When the recoil ejection of HfCl from the surface of a-HfO2, initially bare, with O swapped for 2 Cl at 2.5 nm⁻² (kick along the outward normal to the group HfCl as a whole with ligands that it shared with its neighbours, which has 3 Hf-O, 3 Hf-Cl and 1 Cl-Hf bonds to the surface and whose Hf lies 3.63 Å below the highest atom, 1.19 nm² cell at 0 K, one trajectory after a recoil of 19.79 eV) is calculated with r2SCAN molecular dynamics (remark: may be off, as the trajectory didn't conserve energy well; a learned potential made the glass), the angle of its flight from the normal (as the HfCl4 comes clear) is 11 degrees, the kinetic energy of its lateral motion (as the HfCl4 comes clear) is 0.09 eV, the kinetic energy of its rotation and vibration (as the HfCl4 comes clear) is 2.63 eV, the kinetic energy of the slab (as the HfCl4 comes clear) is 4.66 eV and the largest displacement in the slab (as the HfCl4 comes clear) is 3.51 Å.
We ran ωB97X-D3(BJ) on the TS for the abstraction Ga(C2H5)3 + NH2 → Ga(C2H4)(C2H5)2 + NH3 in the gas phase (doublet path) and found that its C-H distance (breaking bond) is 1.31 Å, its C-H Mayer bond order (breaking bond) is 0.62, its N-H distance (forming bond) is 1.44 Å and its N-H Mayer bond order (forming bond) is 0.31.
When the reaction N(surface) + 3/2 Br2(g) → 3 Br(surface) + 1/2 N2(g) on initially clean GaN(10-10) with 2.0 nm⁻² of N replaced, each by 3 Br (0.99 nm² cell) is calculated with rev-vdW-DF2//r2SCAN+rVV10 (remark: not checked against measurements), the mean reaction energy (from zero up to this coverage) is -4.60 eV.
When the Cr_Ga defect in zinc blende gallium arsenide [No. 216] (neutral, 3 unpaired electrons, 1e20 defects/cm³) is calculated with HSE06 (partly with r2SCAN force constants) + T-matrix and Boltzmann transport (remark: the same calculation in r2SCAN missed its lab check; leaves out scattering by the defect's spin or reorientation; rough, as its electronic state depends on the k-points; rough, as an atom is too loosely held to be harmonic), the lattice thermal conductivity at 300 K (with only the defect's mass change) is 44.7 W/(m K) and the lattice thermal conductivity at 300 K (with only the defect's force-constant change) is 16.6 W/(m K).
When an O atom (of a hydroxyl; neighbours Ga at 1.87 Å (which has 5 O), Ga at 1.94 Å (5 O); H at 0.994 Å; 0.99 Å from the defect) at interstitial H (charge +1; as a hydroxyl; nearest metals Ga at 2.4 Å, Ga at 2.4 Å, Ga at 2.6 Å, Zn at 2.7 Å and Zn at 3.1 Å) in amorphous Ga-Zn oxide (Ga:Zn = 5:1) is calculated with r2SCAN ΔSCF (remark: a learned potential made the glass; without the cell's charged background, about 0.2 eV higher per unit of positive charge), the core-level O 1s binding-energy shift (relative to its element's mean in the defect-free film) is 1.10 eV.
When a C atom (bonded to 3 H and N; one of 6 alike) of intact adsorbed ZrCp(NMe2)3 on clean, distorted cubic TaN(100) surface (coverage 0.65 per nm²) is calculated with PBEsol ΔSCF on r2SCAN+rVV10 geometries (remark: its lab check passed, but had no case like this; the thin slab distorts; the surface is metastable, as it has a lower form; the slab is probably too thin, so it may be 0.4 eV off), the core-level C 1s binding energy (from the Fermi level, calibrated to one measured line) is 285.92 eV.
We ran RPBE//r2SCAN+rVV10 on the etch step Br2(g) → Br (held as an anion, near the surface but with no covalent bond to it) + Br (on a further Si and its neighbour Si), with the surface's Si-Si parted (the first reaction of Br2 near the Si-Si dimer bond of (*Si)2(*SiH)SiBr) on Si(100)(2×1) with two H atoms per dimer (one on each Si) (1.18 nm² cell) (remark: not checked against measurements) and found that its adsorption energy before reaction (negative if bound) is 0.10 eV and its reaction energy (from the separated reactants to the product) is 0.76 eV.
We ran HSE06 on the •Ge≡O3 defect near the GeO2/Ge(110) interface (2.0 Å into the amorphous GeO2 from interface 2) (remark: one site in one model; this method missed its lab check) and found that its transition level above valence band of Ge (0/-1) is 0.58 eV, its transition level below conduction band of Ge (0/-1) is 0.09 eV, its transition level above valence band of amorphous GeO2 (0/-1) is 3.95 eV and its transition level below conduction band of amorphous GeO2 (0/-1) is 1.23 eV.
We ran DD-r2SCAN + one-dimensional multiphonon theory with HSE06 coupling on Mg on Si's site next to Si on N's site in beta-Si3N4 [P63/m] (on the N site with 3 Si neighbours at a mean 1.73 Å, net spin 1 μB at charge +2 and 0 μB at charge +1, in a metastable form at charge +2) (remark: depends on where the coupling is taken; such values missed their lab check badly, and real capture can be far faster) and found that its direct multiphonon capture cross-section at 300 K (hole capture at charge +1) is 5.3e-21 cm².
When Al on La's site next to Y on La's site in hexagonal La2O3 [P-3m1] (charge +1, spin 1/2, about C1 symmetry, nucleus: La with 7 O at 2.33 to 3.17 Å, 3.17 Å from the atom with the most spin) is calculated with PBEsol on HSE06 geometries (remark: a lower, rearranged state exists; the isotropic part lacks core polarization), the isotropic ¹³⁹La hyperfine coupling a is -9.39 MHz and the axial ¹³⁹La hyperfine coupling b (A∥ = a + 2b) is 2.10 MHz.
When Al_6 on clean rutile TiO2(110) (unreacted with the surface) is calculated with rev-vdW-DF2 (remark: the same calculation in r2SCAN+rVV10 missed its lab check; a much lower form counts as reacted only by a slightly stretched bond; rests on an intact structure that is metastable against reacting with the surface; depends on the slab's thickness; the flat form isn't level), the energy of the heaped or upright form less the flat-lying form is -1.52 eV.
When an O atom (bonded to 3 In; 3.75 Å from the defect) at two interstitial H from a split H2 (charge 0; as one H on metal and a hydroxyl; the metals nearest to either H are Zn at 1.6 Å, Zn at 1.7 Å, In at 2.6 Å, Zn at 2.6 Å and In at 2.6 Å) in a-InZnO (In:Zn = 2:1) is calculated with r2SCAN (remark: such values missed their lab check; a learned potential made the glass), the quadrupole coupling C_Q of ¹⁷O is 2.44 MHz and the field-gradient asymmetry η is 0.34.